Computed values

Formula, Space group, Case, Theory, Result
La2CoTiO6, P4/mmm, -, AM05, D(E) averaged from about 0.2 eV below to about 0.2 eV above E_F 0.181 states/eV per atom; spin polarisation of the electronic states near the Fermi level -10.60 %
LiSb3Se8, P21/c, at 3 GPa, DFT (PBEsol), volume 23.3 Å³ per atom